Calculated properties

## Ag5 Au3 S4 in P1, no. 1, (101̄) slab
DFT (r2SCAN) results
remark: perhaps lowered by a distortion
surface formation energy: 0.28 J/m^2

## CaLaCrVO6 in Pc
r2SCAN+U results
mass density: 5.55 g/cm³
decomposition energy (negative if stable): 11 meV per atom

## LiSi2N3 in Cmc21
derived from HSE06, and from the study of self-trapping (r2SCAN, with the carrier's self-interaction removed), with any spin-orbit correction results
computed bandgap with any SOC correction, minus the depth of the electron polaron level: 3.73 eV

## magnesium aluminate spinel
hybrid DFT (HSE06) results
net magnetic moment μ: 0.00 μB per atom